First-principles data

rock-salt mercuric selenide (Fm3̄m) was studied in LDA, where its DOS within ~0.2 eV of EF equals 0.500 states/eV per atom and its Fermi velocity averaged over the Fermi surface equals 7.251 10⁵ m/s.
Within GGA-PBEsol, the iron germanide Fe₅Ge (P3̄m1) (+1% equibiaxial strain in (112̄0)) is found to have a net spin moment of 1.68 μB/atom.
Within r²SCAN+rVV10, O11 Sc2 Si4 (P1̄) (at a pressure of 3 GPa) (remark: doubtful) is found to have a hole effective mass (harmonic mean over directions) of 5.561 m_0.
Cu2 Hg1 S2 Se1 Si1 Te1 (Cm) (+3% strain along the [001] axis, no transverse cell relaxation) was studied in HSE06, where its calculated electronic band gap equals 1.11 eV.
UIrGe2 (Immm) was studied in MS1, where its DOS within ~0.4 eV of EF equals 0.889 states/eV per atom, its spin polarisation near the Fermi level equals 57.20 % and its highest spin moment of any atom equals 2.259 μB.
C10H12N2O8S2 (P-1) (at 0.5 GPa) was studied in r²SCAN+D3(BJ) (remark: without LO-TO splitting), where its highest-frequency Γ mode without LO–TO splitting equals 3266 cm^-1.
Within MACE-MPA-0 (machine-learned potential), Ta7Cr (I4/mmm) is found to have a frequency of the lowest Γ-point optical mode (negative values denote imaginary frequencies) of 79.20 cm^-1.
ErP (Fm-3m) (+1.2% biaxial strain in the (110) plane) was studied in GGA-PBEsol (remark: not the ground state), where its crystal density equals 7.591 g/cm³, its mean nearest-neighbour (NN) spacing equals 2.778 angstrom, its shortest center-to-vertex distance in the Er coordination polyhedron equals 2.778 angstrom, its maximum distance from Er to its first-shell neighbors equals 2.811 angstrom and its strain along the (110) plane normal equals -1.197 %. In experiments on unstrained ErP (Fm-3m), the density is 7.472 g/cm³ (X-ray).
Within vdW-DF-cx, intermetallic Ti₃Co₇ (C2/m) (at a pressure of 2.5 GPa) is found to have a calculated electronic band gap of 0.00 eV.
CsIBr6 (C2/m) was studied in r²SCAN, where its enthalpy of formation equals -0.71 eV atom⁻¹.
Within GGA-PBEsol, intermetallic ScCuAlSn (Pmmm) is found to have a DOS within ~0.2 eV of EF of 0.322 states/eV per atom, a Fermi velocity averaged over the Fermi surface of 7.299 10⁵ m/s, a GH of 58.09 GPa, a Hill Young's modulus EH of 144.4 GPa, a Poisson's ratio from the Hill-averaged bulk and shear moduli of 0.243 and a polycrystalline longitudinal sound velocity of 5.310 km s⁻¹.
Within r²SCAN, Rb2LiI3Br6 (C2/m) (remark: doubtful) is found to have a hole effective mass (harmonic mean over directions) of 1.765 m_0.